{"compound": "SiO2 (ATO, 310 K, 8 bar)", "system": "10% CF4 in N2, desorption at 0.02 bar", "method": "VASP (PBE-TS)", "working capacity [mmol/g]": 0.263, "share released [%]": 21.9}
{"compound": "AlAsO4 (ATO, 420 K, 8 bar)", "system": "20% Xe in Kr, desorption at 0.02 bar", "method": "Our DFT code (PBE-D4)", "working capacity [mmol/g]": 0.587, "share released [%]": 91.0}
{"compound": "BPO4 with the AFI framework at 420 K and 7 bar", "system": "10% CF4 in N2, desorption at 0.02 bar", "method": "VASP (PBE-D3)", "working capacity [mmol/g]": 0.138, "share released [%]": 94.0}
{"compound": "CAN-type AlPO4 at 365 K and 8 bar", "system": "5% Cl2 in N2, emptied to 0.02 bar", "method": "VASP (PBE-D3)", "working capacity [mmol/g]": 0.527}
{"compound": "ATS-structured GeO2 at a temperature of 305 K and a pressure of 8 bar", "system": "10% CF4 in N2, desorption at 0.02 bar", "method": "VASP (rev-vdW-DF2)", "working capacity [mmol/g]": 0.399, "share released [%]": 84.8}